We ran HSE06@PBE on SnWO₅ [Pm, #6] (uniaxially strained by +3.6% along [001], zero transverse strain) and found that its calculated bandgap energy is 2.19 eV.
We ran PBE0+D3(BJ)-ATM on Nb₂O₅ [P2₁/m, #11] and found that its calculated bandgap energy is 4.92 eV. Measurements on Nb2O5 (amorphous) find a band gap of 3.4 eV.
We ran PBEsol on Sr₂SnPbO₆ [Fm3̄m, #225] and found that its calculated bandgap energy is 0.00 eV.
When SrAl2HfO6 [R32] is calculated with HSE06, the calculated bandgap energy is 5.28 eV.
We ran TPSS on MgHgW2O8 [P2] and found that its calculated bandgap energy is 2.42 eV.
We ran rSCAN on CsCl-type CoAl and found that its calculated bandgap energy is 0.00 eV. As measured, CoAl (Pm-3m) has a band gap of 0 eV (metallic, no gap).
When TlCuO [Cmcm] (on the lattice of CsCuO) is calculated with PBE0, the calculated bandgap energy is 2.41 eV.
When AlB₅N₆ [P31m, #157] is calculated with WC, the calculated bandgap energy is 5.07 eV.